- Mg2ZnO3 (Immm, No. 71): HSE06 enthalpy of formation -2.4 eV per atom
- NaLi2PBr6 (R-3): r2SCAN+D3(BJ)-ATM enthalpy of formation -1.3 eV per atom
- Zr2Si3 (Fdd2, No. 43): HSE06 (remark: doubtful: it includes the strain energy of another functional's geometry) enthalpy of formation -0.7 eV per atom
- Ta2HfW5 (P-4m2, No. 115): revTPSS enthalpy of formation 0.0 eV per atom
- ZnYSn2 (P4/mmm, No. 123): PBEsol enthalpy of formation -0.5 eV per atom
- YScZn4 (C2/m, No. 12): r2SCAN enthalpy of formation -0.2 eV per atom
- Bi4SSe3Te2 (R3m): MACE-MPA-0+D3(BJ) (machine-learned potential) enthalpy of formation -0.4 eV per atom
- Zr3CoNi2Si3 (P-62m, No. 189): PET-OMat-S (machine-learned potential) enthalpy of formation -0.8 eV per atom
- Ba3Sc2Cu2O5S2 (I4/mmm, No. 139): BEEF-vdW enthalpy of formation -2.5 eV per atom
- SrLaAg2Bi2 (P-3m1): r2SCAN enthalpy of formation -0.7 eV per atom
- In4GaP3As2 (R3m, No. 160): optB86b-vdW (remark: doubtful: it includes the strain energy of another functional's geometry) enthalpy of formation -0.2 eV per atom
- D03 Fe3Ga (Fm-3m, No. 225): r2SCAN-L enthalpy of formation -0.1 eV per atom
- NiAs-type AlAs: RPA@r2SCAN enthalpy of formation -0.4 eV per atom; vs experimental value: AlAs (F-43m): formation enthalpy = -0.607 eV/atom
- MoSn3S7Se (P3m1): TPSS (remark: doubtful: it includes the strain energy of another functional's geometry) enthalpy of formation -0.4 eV per atom
- TlGeSbBr6 (P312, No. 149): HSE06 enthalpy of formation -0.7 eV per atom
- Cs2ScO6Cl (Fm-3m, No. 225): HSE06 enthalpy of formation -0.5 eV per atom
- ZrIrCuIn (F-43m, No. 216): r2SCAN enthalpy of formation -0.5 eV per atom
- Sr2Na2AsPO8 (Amm2): r2SCAN+D3(BJ) (remark: doubtful: it includes the strain energy of another functional's geometry) enthalpy of formation -2.6 eV per atom
- Pb2AlNbO6 (Pmm2): OFR2 (remark: doubtful: it includes the strain energy of another functional's geometry) enthalpy of formation -2.2 eV per atom
- MoCu (P63/mmc, No. 194): r2SCAN+SOC enthalpy of formation 1.0 eV per atom
- CdZn2Te3 (Cmc21): r2SCAN enthalpy of formation -0.5 eV per atom
- MgCuAgSiSe4 (I-4): PET-OMat-S (machine-learned potential) enthalpy of formation -0.5 eV per atom
- Hf3Se2Te4 (P-3m1, No. 164): rVV10 enthalpy of formation -0.9 eV per atom
- Nb2AlSiGe (Imm2, No. 44): HSE06 enthalpy of formation -0.4 eV per atom
- IrIn6 (P4/mmm, No. 123): HSE06 enthalpy of formation -0.1 eV per atom
- Cd2Sc2O5 (R3m, No. 160): LDA (remark: doubtful: it includes the strain energy of another functional's geometry) enthalpy of formation -2.6 eV per atom
- SrLiBi (P63/mmc, No. 194): SCAN enthalpy of formation -0.9 eV per atom
- BaBiS3 (Imma, No. 74): MS2 (remark: doubtful: it includes the strain energy of another functional's geometry) enthalpy of formation -1.0 eV per atom
- La6Pb3O2 (I4/mmm, No. 139): LDA (remark: doubtful: it includes the strain energy of another functional's geometry) enthalpy of formation -1.5 eV per atom
- W3Pd (Pm-3n, No. 223): PET-OMat-S (machine-learned potential) enthalpy of formation 0.2 eV per atom
- Hg5S3Te2 (Imm2, No. 44): revTPSS (remark: doubtful: it includes the strain energy of another functional's geometry) enthalpy of formation -0.1 eV per atom
- Y6O (P-31m, No. 162): HSE06 (remark: doubtful: it includes the strain energy of another functional's geometry) enthalpy of formation -0.8 eV per atom